rhenium cobalt silicide (ReCoSi) in P-62m, no. 189 / MACE-MPA-0 (machine-learned potential) / bulk modulus K 251 GPa
TiTa2VS8 in P2/m / rVV10 / bulk modulus K 43 GPa
ordered In0.5Ga0.5Bi in Pmm2, no. 25 / PET-OMat-S (machine-learned potential) (remark: doubtful: it relaxed to a cell whose proportions differ from the given one's by over 8%) / bulk modulus K 44 GPa
indium gallium aluminum antimonide (InGaAlSb3) in Cm, no. 8 / SevenNet-0 (machine-learned potential) / bulk modulus K 41 GPa
niobium diarsenide in C2/m, no. 12, C2/m before relaxation / r²SCAN / bulk modulus K 135 GPa
Mo3MnIr4 in Cmmm / PET-OMat-S (machine-learned potential) / bulk modulus K 239 GPa
strontium lanthanum iron oxide (SrLaFe2O5) in P4/mmm, no. 123 / PET-OMat-S (machine-learned potential) / bulk modulus K 114 GPa
lutetium indium selenide (LuInSe2) in R-3m, no. 166 / GGA-PBEsol / bulk modulus K 44 GPa
Ag2CaSiS4 in Pmn21, no. 31 / PET-OMAD-S (machine-learned potential) / bulk modulus K 49 GPa
Cu2B2S3Se in P1, no. 1 / PET-OMAD-S (machine-learned potential) / bulk modulus K 115 GPa
Mg-La-Li-Al compound MgLa2Li3Al4 in P-4m2, no. 115, using the MgLa2Zn3Al4 cell parameters / r²SCAN / bulk modulus K 62 GPa
indium thallium fluoride (InTlF6) in P-3, no. 147 / PET-MAD-S 1.6 (machine-learned potential) (remark: doubtful: it relaxed to a cell whose proportions differ from the given one's by over 8%) / bulk modulus K 28 GPa
Sc-Pb compound Sc5Pb4 in C2/m, no. 12 / GGA-PBEsol / bulk modulus K 68 GPa
MnPtAl in P63/mmc / BEEF-vdW / bulk modulus K 114 GPa
ordered CaS0.5Se0.5 in I-42d, no. 122 / PET-OMat-S (machine-learned potential) / bulk modulus K 36 GPa
ordered Mg0.5Zn0.5Se in Aem2, no. 39 / PET-MAD-S 1.6 (machine-learned potential) / bulk modulus K 54 GPa
copper gallium telluride (CuGa2Te4) in P-42m, no. 111 / PET-OMAD-S (machine-learned potential) / bulk modulus K 37 GPa
Li-Al compound Li7Al in P-1, no. 2 / HISS / bulk modulus K 19 GPa
Ba3CaGe2O8 in P-3m1, no. 164 / MACE-MPA-0 (machine-learned potential) / bulk modulus K 71 GPa
infinite-layer nickelate GdNiO2 / HSE06 / bulk modulus K 163 GPa
B5N4As in Imm2, no. 44 / PET-MAD-S 1.6 (machine-learned potential) / bulk modulus K 291 GPa
Pt-Co compound PtCo8 in I4/mmm, no. 139 / EAM (force field) / bulk modulus K 180 GPa
lithium gold bismuth selenide (LiAuBi2Se4) in P2/m, no. 10 / PET-OMat-S (machine-learned potential) / bulk modulus K 37 GPa
HfNb4 in C2/m / GGA-PBEsol / bulk modulus K 163 GPa
NbTaSi3C5 in P3m1, no. 156 / SevenNet-l3i5 (machine-learned potential) / bulk modulus K 193 GPa
Nb3VSi2Sn2 in P-6m2, no. 187 / PET-OMat-S (machine-learned potential) / bulk modulus K 128 GPa
Fe-Mo compound Fe3Mo in Pm-3n, no. 223, using the CrFe3 cell parameters / GGA-PBEsol / bulk modulus K 336 GPa
ordered Ta0.5Nb0.5As in Cm, no. 8 / PET-OMAD-S (machine-learned potential) / bulk modulus K 156 GPa
CaPdPO6 in P312, on the lattice of BaPdPO6 / SevenNet-0 (machine-learned potential) / bulk modulus K 52 GPa
Hf-Ga compound Hf3Ga2 in P4/mbm, no. 127 / PET-OMat-S (machine-learned potential) / bulk modulus K 122 GPa
potassium aluminum telluride (KAlTe2) in P42/m, no. 84 / GGA-PBEsol / bulk modulus K 6 GPa
Li-Zr-Ni-In compound LiZrNiIn in P-43m, no. 215 / MACE-MPA-0 (machine-learned potential) / bulk modulus K 81 GPa